Simulation summary

a free-standing (010) film of 6 cation layers cut from polar orthorhombic (Pca21) HfO2, polar axis c, 2×1 cell, bare, doped with 2 Y for Hf and 1 O vacancy per 53 Å² cell, dopants in the middle layers | r2SCAN+rVV10 (remark: not checked against measurements; includes the doped film's leaving its phase) | average effective coordination number of Y: 6.85 | average bond length around yttrium: 2.276 Å | mean net atomic charge of Y from Bader analysis: 2.24 e | smallest yttrium–yttrium spacing: 3.54 Å | distance from the O vacancy to the nearest Y atom: 2.18 Å | average change in host bond vectors far from the dopant sites: 0.28 Å